Simulation summary

Calculations on a Hf atom (bonded to 6 O at 1.98 to 2.40 Å and 1 N at 2.51 Å; 3.7 Å from the defect's centre; 2.7 Å into the monoclinic HfO2(010) from the electrode's outer plane) at Ti on Hf's site (3.3 Å into the monoclinic HfO2(010) from the electrode's outer plane) in a stack of monoclinic HfO2(010) between TiN(001) electrodes with PBEsol ΔSCF on r2SCAN geometries (remark: atoms' shifts narrowly missed their lab check; one small model of the interface; the stack has a lower, rebuilt form; includes a wider rearrangement of the stack; without the defect, a final state screened by an electron from the metal, up to 1 eV under the poorly screened one; a final state screened by an electron from the metal, up to 1 eV under the poorly screened one; the frozen core made Hf's shifts 21% too large in test molecules) yield a ΔE$_B$(Hf 4f) relative to the same atom in the defect-free system of 0.49 eV, an initial-state term of ΔE$_B$(Hf 4f) relative to the same atom in the defect-free model of 0.43 eV and a Hf 4f chemical shift due to final-state effects, relative to the same atom in the defect-free system of 0.06 eV.

Calculations on a Sc dopant on a Hf site in HfZrO$_4$ (HZO) (Pc) (polar orthorhombic phase, Hf and Zr in alternate (001) planes, charge -1, atom: Hf with 7 O at 2.05 to 2.26 Å, 3.5 Å from the defect) with PBEsol ΔSCF on r2SCAN geometries (remark: such values missed their lab check, which had only other elements; the frozen core may make Hf's shifts 10 to 20% too large) yield a Hf 4f core-level binding energy shift from the defect-free crystal of -0.20 eV.

With PBEsol ΔSCF on HSE06 geometries, we obtain for a Hf atom (bonded to 7 O at 2.00 to 2.22 Å; 2.6 Å from the defect's centre; 1.5 Å into the monoclinic HfO2 from the interface) at interstitial H (charge +1; 0.4 Å into the amorphous SiO2 from the interface) in a stack of interface model of monoclinic HfO$_2$(001) on a-SiO$_2$ (remark: atoms' shifts narrowly missed their lab check; one small model of the interface; the frozen core made Hf's shifts 21% too large in test molecules) a ΔE$_B$(Hf 4f) relative to the same atom in the defect-free system of 0.69 eV, an initial-state term of ΔE$_B$(Hf 4f) relative to the same atom in the defect-free model of 0.70 eV and a Hf 4f chemical shift due to final-state effects, relative to the same atom in the defect-free system of -0.01 eV.

Calculations on a Hf atom (bonded to 6 O at 1.95 to 2.43 Å; 2.0 Å from the defect's centre; 2.2 Å into the amorphous HfO2 from the interface) at an O dangling bond (backed by two Hf) (charge -1; 1.2 Å into the amorphous HfO2 from the interface) in a stack of amorphous HfO$_2$/monolayer WS$_2$ stack with HSE06 ΔSCF on HSE06+D3(BJ) geometries (remark: atoms' shifts narrowly missed their lab check; one small model of the interface; the frozen core made Hf's shifts 21% too large in test molecules) yield a core-level shift (CLS) of Hf 4f from its mean binding energy inside the pristine (defect-free) amorphous HfO$_2$ of -0.61 eV.

Calculations on an interstitial N atom in monoclinic hafnia (P2$_1$/c) (charge +3, atom: Hf with 7 O at 1.99 to 2.30 Å and 1 N at 2.67 Å, 2.7 Å from the defect) with HSE06 ΔSCF on r2SCAN geometries (remark: such values missed their lab check, which had only other elements; the frozen core may make Hf's shifts 10 to 20% too large) yield a Hf 4f core-level binding energy shift from the defect-free crystal of 1.09 eV.

With r2SCAN ΔSCF, we obtain for a Hf atom (bonded to 5 O at 2.06 to 2.25 Å and 2 Pt at 2.72 to 3.27 Å; 2.5 Å into the monoclinic HfO2(010) from the electrode's outer plane) in a stack of monoclinic HfO2(010) between Pt(111) electrodes (remark: atoms' shifts narrowly missed their lab check; one small model of the interface; the shift's zero is unsure by a few tenths of an eV; the frozen core made Hf's shifts 21% too large in test molecules) a Hf 4f XPS chemical shift referenced to the average binding energy of sites 3 to 5.5 Å from the metal in monoclinic HfO$_2$(010) of -0.19 eV.

Calculations on a Hf atom (bonded to 5 O at 1.91 to 2.13 Å; 2.5 Å from the defect's centre; 0.5 Å into the amorphous HfO2 from the interface) at an O vacancy (charge +2; 1.9 Å into the amorphous Al2O3 from the interface) in a stack of amorphous HfO$_2$ film on amorphous Al$_2$O$_3$ with PBEsol ΔSCF on HSE06 geometries (remark: atoms' shifts narrowly missed their lab check; one small model of the interface; includes a wider rearrangement of the stack; the frozen core made Hf's shifts 21% too large in test molecules) yield a ΔE$_B$(Hf 4f) relative to the same atom in the defect-free system of 0.37 eV, an initial-state term of ΔE$_B$(Hf 4f) relative to the same atom in the defect-free model of 0.33 eV and a Hf 4f chemical shift due to final-state effects, relative to the same atom in the defect-free system of 0.04 eV.

Calculations on a Hf atom (bonded to 6 O at 2.03 to 2.33 Å and 1 As at 2.82 Å; 1.7 Å into the amorphous HfO2 from the interface) in a stack of HfO$_2$/GaAs(110) interface with HSE06 ΔSCF (remark: atoms' shifts narrowly missed their lab check; one small model of the interface; the frozen core made Hf's shifts 21% too large in test molecules) yield a Hf 4f chemical shift from the average binding energy in the bulk-like region of the amorphous HfO$_2$ of -0.37 eV.

With HSE06 ΔSCF, we obtain for a Hf atom (bonded to 6 O at 2.06 to 2.59 Å and 1 Si at 2.68 Å; 1.7 Å from the defect's centre; 1.2 Å into the orthorhombic Hf0.5Zr0.5O2 from the interface) at an O vacancy (charge -2; 0.3 Å into the orthorhombic Hf0.5Zr0.5O2 from the interface) in a stack of interface model of orthorhombic Hf$_{0.5}$Zr$_{0.5}$O$_2$(100) on a-SiO$_2$ (remark: atoms' shifts narrowly missed their lab check; one small model of the interface; the alloy is an ordered stand-in; the frozen core made Hf's shifts 21% too large in test molecules) a core-level Hf 4f binding-energy shift (relative to the mean line inside the orthorhombic Hf0.5Zr0.5O2 without the defect) of -1.78 eV.

With r2SCAN ΔSCF on HSE06 geometries, we obtain for a Hf atom (bonded to 7 O at 2.03 to 2.25 Å; 2.1 Å into the amorphous HfO2 from the interface) in a stack of amorphous La$_2$O$_3$ film on amorphous HfO$_2$ (remark: atoms' shifts narrowly missed their lab check; one small model of the interface; the frozen core made Hf's shifts 21% too large in test molecules) a Hf 4f chemical shift from the average binding energy in the bulk-like region of the amorphous HfO$_2$ of 0.21 eV.

Calculations on a Hf atom (bonded to 5 O at 2.00 to 2.28 Å and 1 N at 2.12 Å; bonded to the added N; 2.9 Å into the amorphous HfO2 from the electrode's outer plane) at interstitial N (2.1 Å into the amorphous HfO2 from the electrode's outer plane) in a stack of amorphous HfO2 and amorphous SiO2 between TiN(001) electrodes with 1.7 more O per nm² with r2SCAN ΔSCF (remark: atoms' shifts narrowly missed their lab check; one small model of the interface; includes a wider rearrangement of the stack; without the defect, a final state screened by an electron from the metal, up to 1 eV under the poorly screened one; the frozen core made Hf's shifts 21% too large in test molecules) yield a ΔE$_B$(Hf 4f) relative to the same atom in the defect-free system of -0.19 eV.

With r2SCAN ΔSCF on HSE06 geometries, we obtain for a Hf atom (bonded to 8 O at 2.03 to 2.78 Å; 3.4 Å into the amorphous HfO2 from the interface) in a stack of HfO$_2$-covered, indium-terminated InP(001) (remark: atoms' shifts narrowly missed their lab check; one small model of the interface; the frozen core made Hf's shifts 21% too large in test molecules) a Hf 4f chemical shift from the average binding energy in the bulk-like region of the amorphous HfO$_2$ of -0.04 eV.

With HSE06 ΔSCF, we obtain for a Hf atom (bonded to 7 O at 2.05 to 2.25 Å; 5.9 Å into the amorphous HfO2 from the interface) in a stack of (001)Si/HfO$_2$ structure (remark: atoms' shifts narrowly missed their lab check; one small model of the interface; the frozen core made Hf's shifts 21% too large in test molecules) a Hf 4f chemical shift from the average binding energy in the bulk-like region of the amorphous HfO$_2$ of 0.06 eV.

Calculations on a Hf atom (bonded to 5 O at 1.94 to 2.11 Å; 2.0 Å into the amorphous HfO2 from the interface) in a stack of HfO2 on In-terminated InAs(001) with HSE06 ΔSCF (remark: atoms' shifts narrowly missed their lab check; one small model of the interface; the frozen core made Hf's shifts 21% too large in test molecules) yield a Hf 4f chemical shift from the average binding energy in the bulk-like region of the amorphous HfO$_2$ of -0.49 eV.

Calculations on a Hf–vacancy defect pair ($\mathrm{Hf_{In}}$–$\mathrm{Va_{Zn}}$) in InGaZnO$_4$ (IGZO) (P2/m) (Ga and Zn ordered in rows, charge -1, on the In site with 6 O at 2.17 to 2.23 Å, atom: Hf with 7 O at 1.99 to 2.43 Å, part of the defect) with PBEsol ΔSCF on r2SCAN geometries (remark: such values missed their lab check, which had only other elements; the frozen core may make Hf's shifts 10 to 20% too large) yield a Hf 4f core-level shift with respect to Hf_Ga in the +1 charge state of -0.57 eV.

With LAK ΔSCF on r2SCAN geometries, we obtain for a Hf atom (bonded to 6 O at 2.01 to 2.30 Å and 1 N at 2.26 Å; bonded to the added N; 2.7 Å into the monoclinic HfO2(010) from the electrode's outer plane) at interstitial N (1.7 Å into the monoclinic HfO2(010) from the electrode's outer plane) in a stack of W(110)/m-HfO$_2$(010)/W(110) stack with 5.6 extra O atoms per nm² (remark: atoms' shifts narrowly missed their lab check; one small model of the interface; atoms move off their sites; without the defect, a final state screened by an electron from the metal, up to 1 eV under the poorly screened one; a final state screened by an electron from the metal, up to 1 eV under the poorly screened one; the frozen core made Hf's shifts 21% too large in test molecules) a ΔE$_B$(Hf 4f) relative to the same atom in the defect-free system of -0.15 eV.

Calculations on a Hf–O defect pair ($\mathrm{Hf_{In}}$–$\mathrm{O_{i}}$) in cubic indium(III) oxide (charge -1, on the In site with 6 O at 2.13 to 2.23 Å, atom: Hf with 7 O at 2.02 to 2.34 Å, part of the defect) with PBEsol ΔSCF on r2SCAN geometries (remark: such values missed their lab check, which had only other elements; the frozen core may make Hf's shifts 10 to 20% too large) yield a Hf 4f core-level shift with respect to Hf_In in the +1 charge state of -1.02 eV.